{"formula": "Zr₂SiSb₃", "sg": "P4/nmm, #129", "xc": "r²SCAN+rVV10", "share of sunlight that a flat surface absorbs [%]": 47, "plasmonic quality −ε1/ε2 at 633 nm": 0.00, "reflectance at 633 nm [%]": 54}
{"formula": "Cr3Si-type PtNb₃", "xc": "r2SCAN", "share of sunlight that a flat surface absorbs [%]": 32, "plasmonic quality −ε1/ε2 at 633 nm": 0.13, "reflectance at 633 nm [%]": 64, "transmittance of daylight through a film 10 nm thick [%]": 10}
{"formula": "SnBi₂Te₂", "sg": "I4/mmm, #139", "xc": "r2SCAN", "share of sunlight that a flat surface absorbs [%]": 19, "plasmonic quality −ε1/ε2 at 350 nm": 2.67, "reflectance at 350 nm [%]": 81, "transmittance of daylight through a film 10 nm thick [%]": 20, "contrast of the reflectance between polarisations at 350 nm [points]": 4, "ratio of the second-greatest to the greatest of the three principal plasma energies": 0.98}
{"formula": "WHfSi", "sg": "F4̄3m, #216", "xc": "r2SCAN", "share of sunlight that a flat surface absorbs [%]": 32, "plasmonic quality −ε1/ε2 at 633 nm": 0.91, "reflectance at 633 nm [%]": 74}
{"formula": "ZnAl2Te", "sg": "P4/mmm", "xc": "r²SCAN+rVV10", "share of sunlight that a flat surface absorbs [%]": 21, "plasmonic quality −ε1/ε2 at 633 nm": 1.14, "reflectance at 633 nm [%]": 78, "transmittance of daylight through a film 10 nm thick [%]": 21, "contrast of the reflectance between polarisations at 633 nm [points]": 22}
{"formula": "ScRuP", "sg": "P-62m", "xc": "r2SCAN", "share of sunlight that a flat surface absorbs [%]": 48, "plasmonic quality −ε1/ε2 at 450 nm": 0.00, "reflectance at 450 nm [%]": 47, "contrast of the reflectance between polarisations at 450 nm [points]": 8}
{"formula": "Au₅Rb", "sg": "P6/mmm, #191", "xc": "r2SCAN", "share of sunlight that a flat surface absorbs [%]": 42, "plasmonic quality −ε1/ε2 at 633 nm": 0.00, "reflectance at 633 nm [%]": 47, "transmittance of daylight through a film 10 nm thick [%]": 36, "contrast of the reflectance between polarisations at 633 nm [points]": 46, "ratio of the second-greatest to the greatest of the three principal plasma energies": 0.74}
{"formula": "MgPtSi", "sg": "Pnma", "xc": "r2SCAN", "share of sunlight that a flat surface absorbs [%]": 42, "plasmonic quality −ε1/ε2 at 633 nm": 0.34, "reflectance at 633 nm [%]": 62, "transmittance of daylight through a film 10 nm thick [%]": 33}
{"formula": "BaMg2Pd", "sg": "Cmcm", "xc": "r2SCAN", "share of sunlight that a flat surface absorbs [%]": 37, "plasmonic quality −ε1/ε2 at 633 nm": 0.62, "reflectance at 633 nm [%]": 61, "transmittance of daylight through a film 10 nm thick [%]": 40, "contrast of the reflectance between polarisations at 633 nm [points]": 21, "mean ε2 of the transitions between bands from 800 to 2500 nm": 33.0}
{"formula": "IrRhO₄", "sg": "Pmn2₁, #31", "xc": "r2SCAN", "share of sunlight that a flat surface absorbs [%]": 62, "transmittance of daylight through a film 200 nm thick [%]": 3}
{"formula": "NbPtSi", "sg": "Pnma", "xc": "r2SCAN", "share of sunlight that a flat surface absorbs [%]": 48, "plasmonic quality −ε1/ε2 at 633 nm": 0.00, "reflectance at 633 nm [%]": 51, "transmittance of daylight through a film 10 nm thick [%]": 21}
{"formula": "Ru₂YB₂", "sg": "Fddd, #70", "xc": "r2SCAN", "share of sunlight that a flat surface absorbs [%]": 48, "plasmonic quality −ε1/ε2 at 633 nm": 0.00, "reflectance at 633 nm [%]": 52, "transmittance of daylight through a film 10 nm thick [%]": 23, "contrast of the reflectance between polarisations at 633 nm [points]": 6, "ratio of the second-greatest to the greatest of the three principal plasma energies": 0.86}
{"formula": "HgMgLi", "sg": "I4mm, #107", "xc": "r2SCAN", "share of sunlight that a flat surface absorbs [%]": 24, "plasmonic quality −ε1/ε2 at 800 nm": 0.88, "reflectance at 800 nm [%]": 74, "transmittance of daylight through a film 10 nm thick [%]": 23, "contrast of the reflectance between polarisations at 800 nm [points]": 12, "ratio of the second-greatest to the greatest of the three principal plasma energies": 1}
{"formula": "In₅CoTh", "sg": "P4/mmm, #123", "xc": "r2SCAN", "share of sunlight that a flat surface absorbs [%]": 37, "plasmonic quality −ε1/ε2 at 250 nm": 0.26, "reflectance at 250 nm [%]": 49, "transmittance of daylight through a film 10 nm thick [%]": 16, "contrast of the reflectance between polarisations at 250 nm [points]": 6, "ratio of the second-greatest to the greatest of the three principal plasma energies": 0.98}
{"formula": "Ta₂LuB₆", "sg": "P6/mmm, #191", "xc": "r2SCAN", "share of sunlight that a flat surface absorbs [%]": 39, "plasmonic quality −ε1/ε2 at 633 nm": 0.08, "reflectance at 633 nm [%]": 54}
{"formula": "Li2Ag2Sn", "sg": "R-3m", "xc": "r2SCAN", "share of sunlight that a flat surface absorbs [%]": 33, "plasmonic quality −ε1/ε2 at 633 nm": 0.60, "reflectance at 633 nm [%]": 63, "transmittance of daylight through a film 10 nm thick [%]": 37, "contrast of the reflectance between polarisations at 633 nm [points]": 19, "ratio of the second-greatest to the greatest of the three principal plasma energies": 1}
{"formula": "SnGaCa", "sg": "P6₃/mmc, #194", "xc": "r2SCAN", "share of sunlight that a flat surface absorbs [%]": 47, "plasmonic quality −ε1/ε2 at 633 nm": 0.00, "reflectance at 633 nm [%]": 58, "transmittance of daylight through a film 10 nm thick [%]": 14, "contrast of the reflectance between polarisations at 633 nm [points]": 8, "mean ε2 of the transitions between bands from 800 to 2500 nm": 7.9}
{"formula": "Ga₃Mg₅", "sg": "C2/m, #12", "xc": "r2SCAN", "share of sunlight that a flat surface absorbs [%]": 20, "plasmonic quality −ε1/ε2 at 633 nm": 1.02, "reflectance at 633 nm [%]": 78, "transmittance of daylight through a film 10 nm thick [%]": 16, "contrast of the reflectance between polarisations at 633 nm [points]": 2, "ratio of the second-greatest to the greatest of the three principal plasma energies": 0.84}
{"formula": "Bi₅Hg₂Li₃Na₂", "sg": "P3m1, #156", "xc": "r²SCAN+rVV10", "share of sunlight that a flat surface absorbs [%]": 43, "plasmonic quality −ε1/ε2 at 633 nm": 0.00, "reflectance at 633 nm [%]": 54, "transmittance of daylight through a film 10 nm thick [%]": 21, "contrast of the reflectance between polarisations at 633 nm [points]": 11}
{"formula": "CdBa", "sg": "Pm3̄m, #221", "xc": "r2SCAN", "share of sunlight that a flat surface absorbs [%]": 38, "plasmonic quality −ε1/ε2 at 555 nm": 0.48, "reflectance at 555 nm [%]": 58, "transmittance of daylight through a film 10 nm thick [%]": 34, "contrast of the reflectance between polarisations at 555 nm [points]": 0, "ratio of the second-greatest to the greatest of the three principal plasma energies": 1}
{"formula": "Sn₄InBa", "sg": "P6/mmm, #191", "xc": "r2SCAN", "share of sunlight that a flat surface absorbs [%]": 28, "plasmonic quality −ε1/ε2 at 250 nm": 0.87, "reflectance at 250 nm [%]": 60, "transmittance of daylight through a film 10 nm thick [%]": 21}
{"formula": "BiIn₉Ba₃Te₂", "sg": "I4/mmm, #139", "xc": "r²SCAN+rVV10", "share of sunlight that a flat surface absorbs [%]": 22, "plasmonic quality −ε1/ε2 at 633 nm": 1.57, "reflectance at 633 nm [%]": 80, "transmittance of daylight through a film 10 nm thick [%]": 31, "contrast of the reflectance between polarisations at 633 nm [points]": 5, "ratio of the second-greatest to the greatest of the three principal plasma energies": 1}
{"formula": "PbAl₆Si₄", "sg": "R3̄c, #167", "xc": "r2SCAN", "share of sunlight that a flat surface absorbs [%]": 17, "plasmonic quality −ε1/ε2 at 350 nm": 1.91, "reflectance at 350 nm [%]": 81, "transmittance of daylight through a film 10 nm thick [%]": 8, "contrast of the reflectance between polarisations at 350 nm [points]": 2, "ratio of the second-greatest to the greatest of the three principal plasma energies": 0.86}
{"formula": "niobium indium carbide MAX phase", "xc": "r²SCAN+rVV10", "share of sunlight that a flat surface absorbs [%]": 48, "plasmonic quality −ε1/ε2 at 633 nm": 0.00, "reflectance at 633 nm [%]": 46}